crystal & case & theory & remark & result \\
\hline
Cl substituting for Si at the (114)[1-10] symmetric tilt grain boundary in C11b MoSi2 & substituting for Si 2.0 Å from the boundary plane, one solute atom per 0.81 nm² & r2SCAN & not checked against measurements & E_seg vs. substitutional solute in bulk MoSi2 (E_seg < 0: segregation favored) -1.22 eV \\
Mo substituting for Si at the coincidence interface of tetragonal MoSi2(110) with TiN(001) & TiN strained 2.7% and -3.8% to fit a 6:12 surface-cell match at 1.7°, antisite density one per 1.06 nm² & RPBE & not checked against measurements; an idealized interface, with no sites tried inside the TiN & solute binding energy at the most stable site relative to a substitutional site in bulk MoSi2, negative if bound -3.93 eV \\